We ran PBEsol+DMFT on Ta3TiCN3 in Pm and found that its theoretical bandgap energy is 0.00 eV. We ran PBE0 on Al1 Be1 Cu1 Se3 in Cm and found that its theoretical bandgap energy is 3.12 eV. We ran HSE06 on WPt2Cu in Pmmm (on the lattice of WRh2Cu) and found that its theoretical bandgap energy is 0.00 eV. When C1 N4 Sn2 in Aea2 (uniaxial [001] strain of +2.4%, laterally clamped) is calculated with HSE06, the theoretical bandgap energy is 2.81 eV.